Calculated properties

formula, case, method, remark, result
amorphous HfO₂ surface bearing 6.7 OH groups per nm², "reaction O-[C3H9Si]* + Hf(MeCp)2Me(OMe) → O-Hf(MeCp)2(OMe)* + [C3H9Si]Me (Hf(MeCp)2Me(OMe) = methoxo(methyl)bis(methylcyclopentadienyl)hafnium) at a full inhibitor layer of (dimethylamino)trimethylsilane (bound by SiMe3(NMe2) + H* → SiC3H9* + C2H7N; 2.5 per nm²), 1.19 nm² cell, gas at 10 Pa", transition-state theory on HSE06-D3(BJ)//r2SCAN+rVV10, not checked against measurements; a higher saddle may lie on the way; a spectator ligand has slipped on or left its metal; an unconfirmed saddle; one patch of a glass that a learned potential made; with estimated vibrations, "log10 of the net rate per site in s⁻¹ at 150 °C, for this reaction in the absence of competing ones -38.3; log10 of the net rate per site in s⁻¹ at 250 °C, for this reaction in the absence of competing ones -31.8; log10 of the net rate per site in s⁻¹ at 350 °C, for this reaction in the absence of competing ones -27.3"
amorphous SiO₂ surface bearing 4.1 OH groups per nm², "reaction [C4H9O3P]H* + MoO2Cl2 → [C4H9O3P]MoO2Cl* + HCl at a full inhibitor layer of butylphosphonic acid (bound by BuPO3H2 + OH* → PC4H10O3* + H2O; 3.4 per nm²), 1.45 nm² cell, gas at 10 Pa", transition-state theory on optB88-vdW//r2SCAN+rVV10, not checked against measurements; a chelated product may be lower; one patch of a glass that a learned potential made; the slab has a lower form; with estimated vibrations, "log10 of the net rate per site in s⁻¹ at 250 °C, for this reaction in the absence of competing ones 3.6; log10 of the net rate per site in s⁻¹ at 400 °C, for this reaction in the absence of competing ones 2.8; log10 of the net rate per site in s⁻¹ at 550 °C, for this reaction in the absence of competing ones 2.3"
amorphous Al2O3 with 7.2 OH per nm², "reaction Mo(CO)6 → Mo(CO)5* + CO at a full inhibitor layer of butylamine (bound by BuNH2 + OH* → C4H10N* + H2O; 3.6 per nm²), 1.11 nm² cell, gas at 10 Pa", transition-state theory on r2SCAN+rVV10, not checked against measurements; an unconfirmed saddle; one patch of a glass that a learned potential made; the separated products may be too high; the slab has a lower form; with estimated vibrations, "log10 of the net rate per site in s⁻¹ at 150 °C, for this reaction in the absence of competing ones -11.5; log10 of the net rate per site in s⁻¹ at 250 °C, for this reaction in the absence of competing ones -9.5; log10 of the net rate per site in s⁻¹ at 350 °C, for this reaction in the absence of competing ones -8.2"
pristine Mo(110), "reaction ZnEt2 → ZnEt* + Et* (ZnEt2 = diethylzinc) at a full inhibitor layer of aniline (bound by aniline → C6H6N* + ½ H2; 2.6 per nm²), less one molecule per cell,, 1.54 nm² cell, gas at 10 Pa", transition-state theory on r2SCAN+rVV10, "not checked against measurements; from a constrained structure, not a true saddle; with estimated vibrations", "log10 of the net rate per site in s⁻¹ at 150 °C, for this reaction in the absence of competing ones 4.4; log10 of the net rate per site in s⁻¹ at 250 °C, for this reaction in the absence of competing ones 4.2; log10 of the net rate per site in s⁻¹ at 350 °C, for this reaction in the absence of competing ones 4.0"
clean TiN(100), "reaction Si(nBu)(OH)3 → Si(nBu)(OH)2* + OH* (Si(nBu)(OH)3 = butyltrihydroxysilane), 1.16 nm² cell, gas at 10 Pa", transition-state theory on rev-vdW-DF2//r2SCAN+rVV10, "this method missed its lab check on sticking probabilities; the product can fall back, so it assumes a further step that takes 1 s; with estimated vibrations", "log10 of the net rate per site in s⁻¹ at 150 °C, for this reaction in the absence of competing ones -3.3; log10 of the net rate per site in s⁻¹ at 250 °C, for this reaction in the absence of competing ones -3.6; log10 of the net rate per site in s⁻¹ at 350 °C, for this reaction in the absence of competing ones -5.5; log10 of the net rate per site in s⁻¹ at 450 °C, for this reaction in the absence of competing ones -6.9"
amorphous TiO₂ surface bearing 4.1 OH groups per nm², "reaction C6H11O* + H2O → C6H12O + OH* at a full inhibitor layer of 3-hexyne (bound by hexyne + H* → C6H11*; 2.7 per nm²), 1.46 nm² cell, gas at 10 Pa", transition-state theory on r2SCAN+rVV10, this method missed its lab check on layers' densities and losses; one patch of a glass that a learned potential made; the loss may only thin the layer, "log10 of the net rate per site in s⁻¹ at 150 °C, for this reaction in the absence of competing ones 0.3; log10 of the net rate per site in s⁻¹ at 250 °C, for this reaction in the absence of competing ones 0.3; log10 of the net rate per site in s⁻¹ at 350 °C, for this reaction in the absence of competing ones 0.4; log10 of the net rate per site in s⁻¹ at 450 °C, for this reaction in the absence of competing ones 0.4"
a-Si₃N₄ with 4.3 NH₂/nm² and 4.3 NH/nm², "reaction N-H* + Mo(NtBu)2(NMe2)2 → N-Mo(NtBu)2(NMe2)* + HNMe2 (Mo(NtBu)2(NMe2)2 = bis(tert-butylimido)bis(dimethylamido)molybdenum) at a full inhibitor layer of acetic acid (bound by AcOH + NH2* → C2H3O2* + NH3; 4.3 per nm²), less one molecule per cell,, 1.16 nm² cell, gas at 10 Pa", transition-state theory on r2SCAN+rVV10, not checked against measurements; an unconfirmed saddle; its edge-sharing tetrahedra may be unusually reactive; one patch of a glass that a learned potential made; the separated products may be too high; the slab has a lower form; with estimated vibrations, "log10 of the net rate per site in s⁻¹ at 150 °C, for this reaction in the absence of competing ones -14.9; log10 of the net rate per site in s⁻¹ at 250 °C, for this reaction in the absence of competing ones -13.3; log10 of the net rate per site in s⁻¹ at 350 °C, for this reaction in the absence of competing ones -12.2"
pristine Ru(0001), "reaction HfCp(NMe2)3 → Hf(C5H5)(NMe2)2* + NMe2* (HfCp(NMe2)3 = (cyclopentadienyl)tris(dimethylamido)hafnium) at a full inhibitor layer of trimethylamine (bound by NMe3 → C3H8N* + ½ H2; 3.2 per nm²), less one molecule per cell,, 1.57 nm² cell, gas at 10 Pa", transition-state theory on optB88-vdW//r2SCAN+rVV10, "not checked against measurements; an unconfirmed saddle; the inhibitors move aside, over an unknown barrier; the product can fall back, so it assumes a further step that takes 1 s; with estimated vibrations", "log10 of the net rate per site in s⁻¹ at 150 °C, for this reaction in the absence of competing ones -33.1; log10 of the net rate per site in s⁻¹ at 250 °C, for this reaction in the absence of competing ones -30.7; log10 of the net rate per site in s⁻¹ at 350 °C, for this reaction in the absence of competing ones -29.0"
H-passivated Si(100)-2×1 with each dimer atom bonded to one H, "reaction Si-H* + HfCpCl3 → Si-HfCl3* + CpH (HfCpCl3 = trichloro(cyclopentadienyl)hafnium), 1.18 nm² cell, gas at 10 Pa", transition-state theory on r2SCAN+rVV10, this method missed its lab check on sticking probabilities; the saddle may be that of another motion; with estimated vibrations, "log10 of the net rate per site in s⁻¹ at 150 °C, for this reaction in the absence of competing ones -21.5; log10 of the net rate per site in s⁻¹ at 250 °C, for this reaction in the absence of competing ones -17.7; log10 of the net rate per site in s⁻¹ at 350 °C, for this reaction in the absence of competing ones -15.1; log10 of the net rate per site in s⁻¹ at 450 °C, for this reaction in the absence of competing ones -13.2"
hydroxylated m-ZrO₂(1̄11) with 4.5 bridging OH/nm², "reaction O-H* + Ru(tmm)(CO)3 → O-Ru(CO)3(tmm·H)* (Ru(tmm)(CO)3 = tricarbonyl(trimethylenemethane)ruthenium) at a full inhibitor layer of trimethoxy(propyl)silane (bound by Si(nPr)(OMe)3 + H* → SiC5H13O2* + CH4O; 2.3 per nm²), 1.33 nm² cell, gas at 10 Pa", transition-state theory on optB88-vdW//r2SCAN+rVV10, "not checked against measurements; from a constrained structure, not a true saddle; the final products' energy is unknown; with estimated vibrations", "log10 of the net rate per site in s⁻¹ at 150 °C, for this reaction in the absence of competing ones -37.3; log10 of the net rate per site in s⁻¹ at 250 °C, for this reaction in the absence of competing ones -30.3; log10 of the net rate per site in s⁻¹ at 350 °C, for this reaction in the absence of competing ones -25.5"
pristine W(110), "reaction Hf(OtBu)4 → C16H35HfO4* + H* (by C-H scission; Hf(OtBu)4 = tetrakis(tert-butoxo)hafnium) at a full inhibitor layer of trimethoxy(propyl)silane (bound by Si(nPr)(OMe)3 → SiC5H13O2* + CH2O* + ½ H2; 2.0 per nm²), 1.48 nm² cell, gas at 10 Pa", transition-state theory on r2SCAN+rVV10, "not checked against measurements; an unconfirmed saddle; assumes that the H is carried off; the inhibitors move aside, over an unknown barrier; with estimated vibrations", "log10 of the net rate per site in s⁻¹ at 150 °C, for this reaction in the absence of competing ones -16.6; log10 of the net rate per site in s⁻¹ at 250 °C, for this reaction in the absence of competing ones -14.8; log10 of the net rate per site in s⁻¹ at 350 °C, for this reaction in the absence of competing ones -13.6"
"amorphous MoO₃ slab with a surface OH density of 4.1 per nm², modeling the native oxide on molybdenum", "reaction HfCp2Me2 → HfC12H16* (in which its Hf-C bond parts; HfCp2Me2 = bis(cyclopentadienyl)dimethylhafnium), 1.46 nm² cell, gas at 10 Pa", transition-state theory on r2SCAN+rVV10, this method missed its lab check on sticking probabilities; a spin crossing wasn't calculated; an upper limit; no saddle was found; one patch of a glass that a learned potential made, "log10 of the net rate per site in s⁻¹ at 150 °C, for this reaction in the absence of competing ones 4.1; log10 of the net rate per site in s⁻¹ at 250 °C, for this reaction in the absence of competing ones 4.1; log10 of the net rate per site in s⁻¹ at 350 °C, for this reaction in the absence of competing ones 4.1; log10 of the net rate per site in s⁻¹ at 450 °C, for this reaction in the absence of competing ones 4.0"